Computed values

| Formula | Symmetry | Theory | Result |
|---|---|---|---|
| NbMn4Ni15 | P4/mmm | DFT-r2SCAN | plasma frequency 3.04 eV; rms Fermi velocity 2.94 ×10⁵ m/s; resistivity times mean free path 19.2 ×10⁻¹⁶ Ω m²; lowest plasma frequency 2.20 eV; highest plasma frequency 3.39 eV; resistivity times mean free path along best axis 15.6 ×10⁻¹⁶ Ω m² |
| Cl6 Cs1 K2 La1 | R3 | r2SCAN+rVV10 | electron density of states mass 40 m_e; effective density of conduction states at 300 K 6.4e+21 per cm³; distance to the next conduction band 0.05 eV; hole mass 20 m_e; hole density of states mass 21 m_e; effective density of valence states at 300 K 2.4e+21 per cm³ |